bare TiN(100), inhibitor layer of (diethylamino)trimethylsilane (bound by SiMe3(NEt2) → SiC7H18N* + ½ H2), 1.78 nm² cell, 0.6 molecules per nm²; r2SCAN+rVV10 (remark: this layer may not form); fraction of the surface covered by the molecules' van der Waals spheres 0.27; diameter of the widest opening 10.4 Å; mean height of the molecules' top atoms above the surface 5.6 Å
HfO2 (amorphous, 6.7 surface F per nm²), inhibitor layer of butanethiol (bound by BuSH + F* → C4H9S* + HF), 1.19 nm² cell, 0.8 molecules per nm²; r2SCAN+rVV10 (remark: one patch of a glass that a learned potential made; sensitive to the site; the slab has a lower form; this layer may not form); fraction of the surface covered by the molecules' van der Waals spheres 0.28; diameter of the widest opening 7.9 Å; mean height of the molecules' top atoms above the surface 2.8 Å
SiOCH model surface of methylated a-SiO2 (2.8 Si-CH3/nm², 1.4 OH/nm²), full inhibitor layer of 1,3-diisopropylimidazol-2-ylidene (bound by IiPr + H* → C9H17N2*), 1.45 nm² cell, 0.7 molecules per nm²; r2SCAN+rVV10 (remark: one more molecule would fit; one patch of a glass that a learned potential made; the slab may have a lower form); fraction of the surface covered by the molecules' van der Waals spheres 0.36; diameter of the widest opening 7.6 Å; mean height of the molecules' top atoms above the surface 3.5 Å
clean W(110) surface, inhibitor layer of isopropanol (bound by iPrOH → C3H7O* + ½ H2), 1.48 nm² cell, 0.7 molecules per nm²; r2SCAN+rVV10; fraction of the surface covered by the molecules' van der Waals spheres 0.16; diameter of the widest opening 9.2 Å; mean height of the molecules' top atoms above the surface 4.5 Å
Cu2O(100) with 5.6 bridging OH per nm² (a model of copper's native oxide), inhibitor layer of trimethoxy(propyl)silane (bound by Si(nPr)(OMe)3 + H* → SiC5H13O2* + CH4O), 1.43 nm² cell, 0.7 molecules per nm²; r2SCAN+rVV10 (remark: this layer may not form); fraction of the surface covered by the molecules' van der Waals spheres 0.34; diameter of the widest opening 8.8 Å; mean height of the molecules' top atoms above the surface 3.6 Å
amorphous Al2O3 surface with an OH density of 7.2 nm⁻², inhibitor layer of dichlorodimethylsilane (bound by SiMe2Cl2 + H* → SiC2H6Cl* + HCl), 1.11 nm² cell, 0.9 molecules per nm²; r2SCAN+rVV10 (remark: one patch of a glass that a learned potential made; the slab has a lower form); fraction of the surface covered by the molecules' van der Waals spheres 0.26; diameter of the widest opening 8.0 Å; mean height of the molecules' top atoms above the surface 3.4 Å
bare TiSi2 (C54) (001), inhibitor layer of trimethoxy(propyl)silane (bound by Si(nPr)(OMe)3 → SiC5H13O2* + CH3O*), 1.57 nm² cell, 0.6 molecules per nm²; r2SCAN+rVV10 (remark: sensitive to the site; the slab has a lower form); fraction of the surface covered by the molecules' van der Waals spheres 0.38; diameter of the widest opening 8.4 Å; mean height of the molecules' top atoms above the surface 4.6 Å
NH2/NH-terminated amorphous Si3N4 (4.3 NH2/nm², 4.3 NH/nm²), full inhibitor layer of octylphosphonic acid (bound by OctPO3H2 + NH2* → PC8H18O3* + NH3), 1.16 nm² cell, 4.3 molecules per nm²; r2SCAN+rVV10 (remark: one patch of a glass that a learned potential made; some protons have moved; the slab has a lower form); fraction of the surface covered by the molecules' van der Waals spheres 1; diameter of the widest opening 0.0 Å; mean height of the molecules' top atoms above the surface 10.4 Å
clean Ru(0001) surface, inhibitor layer of benzotriazole (bound by benzotriazole → C6H5N3*), 1.57 nm² cell, 0.6 molecules per nm²; r2SCAN+rVV10; fraction of the surface covered by the molecules' van der Waals spheres 0.28; diameter of the widest opening 7.6 Å; mean height of the molecules' top atoms above the surface 2.7 Å
amorphous WO3 with 4.1 OH per nm² (a model of tungsten's native oxide), inhibitor layer of butanethiol (bound by BuSH + OH* → C4H9S* + H2O), 1.46 nm² cell, 0.7 molecules per nm²; r2SCAN+rVV10 (remark: one patch of a glass that a learned potential made; this layer may not form); fraction of the surface covered by the molecules' van der Waals spheres 0.22; diameter of the widest opening 8.5 Å; mean height of the molecules' top atoms above the surface 2.6 Å
clean Cu(111) surface, inhibitor layer of tris(dimethylamino)(methyl)silane (bound by SiMe(NMe2)3 → SiC7H20N3* + ½ H2), 1.48 nm² cell, 0.7 molecules per nm²; r2SCAN+rVV10 (remark: this layer may not form); fraction of the surface covered by the molecules' van der Waals spheres 0.35; diameter of the widest opening 6.7 Å; mean height of the molecules' top atoms above the surface 6.7 Å
clean Mo(110) surface, inhibitor layer of 1,3-dimethylimidazol-2-ylidene (bound by IMe → C5H7N2* + ½ H2), 1.54 nm² cell, 0.7 molecules per nm²; r2SCAN+rVV10; fraction of the surface covered by the molecules' van der Waals spheres 0.24; diameter of the widest opening 8.6 Å; mean height of the molecules' top atoms above the surface 4.2 Å